Computed values

Compound, Symmetry, Case, Functional, Remark, Result
cubic boron nitride, -, "B-site Mn (Mn_B), charge 0, spin 2, about D2d symmetry, nucleus: B with 4 N at 1.56 Å, 3.62 Å from the atom with the most spin, mean of 6 alike", r2SCAN on HSE06 geometries, the ground state is unsure; in a test radical the isotropic part was over 25% off the all-electron value, isotropic hyperfine parameter a for ¹¹B 0.02 MHz; axial part b of the boron-11 hyperfine tensor (where A∥ = a + 2b) 0.54 MHz
hafnon (hafnium silicate), -, "defect pair of Si-site Al and Si-site Al (Al_Si–Al_Si), charge -1, spin 1/2, about Cs symmetry, nucleus: Al with 4 O at 1.72 to 1.73 Å, part of the defect, 3.29 Å from the atom with the most spin", r2SCAN on HSE06 geometries, this charge is never the stable one, ²⁷Al nuclear quadrupole coupling constant (NQCC) -9.24 MHz; Voronoi atomic spin population ρ -0.002 electrons
ditantalum nitride (Ta₂N), "P3̄1m, trigonal", "N-site Ir (Ir_N), energetically preferred site among the inequivalent ones", r2SCAN meta-GGA, -, Bader charge on Ir -1.98 e; local magnetic moment on Ir 0 μ_B; relaxation volume ΔV_rel 17.5 Å³; shortest iridium-tantalum distance 2.34 Å
α-cristobalite SiO₂ (101) with silanol number α_OH = 4.9 nm⁻² (single silanols), -, "O atom (in a molecule with no bond to the surface; bonded to C; one of 6 alike) of intact adsorbed dicobalt hexacarbonyl tert-butylacetylene, surface coverage 0.61 nm⁻²", r2SCAN on r2SCAN+rVV10 geometries, -, "ground-state partial charge on O from Bader analysis -1.14 e; Q_Bader of O (final state, incl. core-hole charge) -0.67 e; ΔN_Bader of the adsorbate (core-hole state minus ground state, overestimates charge transfer) 0.04; initial-state ΔBE(O 1s) range across like atoms (max − min) 0.23 eV"
CH₃CH(CH₃)OH(ad) → CH₃CH(CH₃)O(ad) + H(ad) on EtCp/Ir(111) (EtCp precoverage 1.9 × 10¹⁴ cm⁻²), -, surface cell area 1.61 nm², harmonic transition-state theory on RPBE//rev-vdW-DF2, "may be too fast, as any rise to the separated fragments isn't counted", log₁₀ of the forward rate constant k_f (s⁻¹) at 200 °C 4.6; log₁₀ of the forward rate constant k_f (s⁻¹) at 300 °C 5.9; log₁₀ of the forward rate constant k_f (s⁻¹) at 400 °C 6.9
amorphous In-Ga oxide (In:Ga = 1:5), -, "O atom (bonded to 3 Ga; 3.68 Å from the defect) at interstitial H (charge +1; as a hydroxyl; nearest metals Ga at 2.4 Å, Ga at 2.5 Å, In at 2.5 Å, Ga at 2.7 Å and Ga at 3.3 Å)", r2SCAN meta-GGA, such values missed their lab check; a learned potential made the glass, ¹⁷O QCC (C_Q) 6.86 MHz; η_Q 0.27
AlAs, F-43m, "recoiling Al atom, bonded to 4 As, 144-atom cell at 0 K, kicked about 3° off [100], 53° from pointing at a bonded neighbour, on a line that passes 1.8 Å from the As atom 4.3 Å ahead, one trajectory after a recoil of 24.8 eV", r2SCAN meta-GGA, not checked against measurements, stored defect energy after relaxation 6.60 eV
reaction HfH(cyclo[CCHCHCHCH])Cp(NH)Cl* → Hf(cyclo[CCHCHCHCH])Cp(NH)Cl* + H* on Hf/N-terminated HfN(100), -, -, harmonic transition-state theory on rev-vdW-DF2, this method missed its lab check on barriers; the saddle has no imaginary mode on a rigid slab, log₁₀ of the forward rate constant k_f (s⁻¹) at 200 °C 2.7; log₁₀ of the forward rate constant k_f (s⁻¹) at 300 °C 4.4; log₁₀ of the forward rate constant k_f (s⁻¹) at 400 °C 5.6; log10 of the backward rate constant in site⁻¹ s⁻¹ at 300 °C and unit coverages 10.1